Simulation summary

Vac_{Ag}⁰ in Sc₂PdAg (P4/mmm) (32-atom supercell, referenced to the pure elements) was studied in HSE (remark: doubtful: it includes the strain energy of another functional's geometry), where its ΔE_f equals 1.36 eV. Within r²SCAN, a neutral Te-on-Se antisite (site 2 of 2) in Cd4SSe2Te (Pma2) (32-atom cell, from the pure elements) is found to have a ΔE_f of 0.47 eV. Within GGA-PBEsol, a neutral Zn-on-Al antisite (site 2 of 2) in ZnAl4O7 (C2/c) (48-atom cell, from the pure elements) (remark: doubtful: the cell isn't fully relaxed) is found to have a ΔE_f of 6.19 eV. Ag_{Al}⁰ (site 1 of 2) in LiAgAl₂Se₄ (I-4) (32-atom supercell, referenced to the pure elements) was studied in GGA-PBEsol, where its ΔE_f equals 3.57 eV. Vac_{O}⁰ (site 3 of 8) in SrUSe₂O₈ (P-1) (24-atom supercell, referenced to the pure elements) was studied in GGA-PBEsol, where its ΔE_f equals 2.64 eV. Within HSE, Vac_{Si}⁰ (site 3 of 8) in Si₈Ge₅Sn₃ (P1) (32-atom supercell, referenced to the pure elements) (remark: doubtful: it includes the strain energy of another functional's geometry) is found to have a ΔE_f of 1.45 eV. Vac_{Mg}⁰ in MgSc₃Au₂ (Pmc2₁) (24-atom supercell, referenced to the pure elements) was studied in GGA-PBEsol, where its ΔE_f equals 1.89 eV. Yᵢ⁰ in YLuSc₂O₆ (R3) (40-atom supercell, referenced to the pure elements) was studied in r²SCAN, where its ΔE_f equals 5.17 eV. A neutral Ti vacancy (site 3 of 4) in Ti3Te5 (P-1) (32-atom cell, Te-rich) was studied in GGA-PBEsol, where its ΔE_f equals 0.50 eV. A neutral Cd vacancy (site 2 of 2) in Cd2HgZnS4 (P1) (32-atom cell, from the pure elements) was studied in AM05 (remark: doubtful: it includes the strain energy of another functional's geometry), where its ΔE_f equals 3.78 eV. Oᵢ⁰ in CaMgLa₂ (P4mm) (32-atom supercell, referenced to the pure elements) was studied in r²SCAN, where its ΔE_f equals -5.84 eV. Within r²SCAN+SOC, Vac_{S}⁰ in LiTlSSe (I2₁2₁2₁) (32-atom supercell, referenced to the pure elements) (remark: doubtful: it includes the strain energy of another functional's geometry) is found to have a ΔE_f of 1.48 eV. Within PET-OMat-S (machine-learned potential), Vac_{Se}⁰ (site 1 of 5) in Zn₆Se₅Te (Cm) (36-atom supercell, referenced to the pure elements) is found to have a ΔE_f of 3.23 eV. Fᵢ⁰ in Sr₂CdO₃ (Immm) (30-atom supercell, referenced to the pure elements) was studied in r²SCAN+D4, where its ΔE_f equals -1.05 eV. Within r²SCAN+SOC, S_{Sn}⁰ (next to 2 Se and 4 Te) in Sn₂SSeTe₂ (C2/m) (36-atom supercell, referenced to the pure elements) (remark: doubtful: it includes the strain energy of another functional's geometry) is found to have a ΔE_f of 1.79 eV. Vac_{Se}⁰ (next to 1 Mg and 3 Zn) in Mg₂Zn₄S₃Se₃ (Cm) (48-atom supercell, referenced to the pure elements) was studied in vdW-DF3-opt2 (remark: doubtful: it includes the strain energy of another functional's geometry), where its ΔE_f equals 3.39 eV. Within GGA-PBEsol, Nbᵢ⁰ in K₃HfNb₂O₉ (P-3m1) (30-atom supercell, referenced to the pure elements) is found to have a ΔE_f of -0.58 eV. Vac_{Si}⁰ (site 5 of 6) in GeSi₅ (C2) (Ge-rich environment, 48 atoms per supercell) was studied in GGA-PBEsol, where its ΔE_f equals 3.22 eV. Within DFT-LDA, Vac_{Cd}⁰ (site 2 of 4) in Cd₄HgSSe₄ (Imm2) (30-atom supercell, referenced to the pure elements) (remark: doubtful: it includes the strain energy of another functional's geometry) is found to have a ΔE_f of 3.80 eV. A neutral Ga-on-Se antisite in TlSe-type InGaSe2 (I4/mcm) (32-atom cell, from the pure elements) was studied in r²SCAN, where its ΔE_f equals 2.87 eV. Vac_{Co}⁰ in SrCoGe₂ (R-3m) (32-atom supercell, referenced to the pure elements) was studied in GGA-PBEsol, where its ΔE_f equals 0.90 eV. Within HSE, Pd_{Ge}⁰ in Pd₂Ge (I4/mmm) (Pd-rich environment, 24 atoms per supercell) (remark: doubtful: it includes the strain energy of another functional's geometry) is found to have a ΔE_f of 0.32 eV. Within r²SCAN+D3(BJ), Ti_{Al}⁰ in Ti₂Al (P-62m) (Al-rich environment, 36 atoms per supercell) is found to have a ΔE_f of 1.02 eV. Nᵢ⁰ in Sc₃InAl₂N₆ (Pmmm) (48-atom supercell, referenced to the pure elements) was studied in GGA-PBEsol, where its ΔE_f equals 2.37 eV.